DFT results

* unsupported 6-cation-layer (001) slab cleaved from ferroelectric o-HfO<sub>2</sub> (Pca21), polar direction c, 26 Å² surface cell with 1 F⁻ attached to the positive face and 1 O exchanged for F on the negative face: r2SCAN+rVV10 (remark: not checked against measurements) surface stress along the cell's 5.01 Å edge (positive if tensile) 1.92 N/m, surface stress perpendicular to the cell's 5.01 Å edge (positive if tensile) -0.59 N/m, magnitude of the shear surface stress along the cell's 5.01 Å edge 2.57 N/m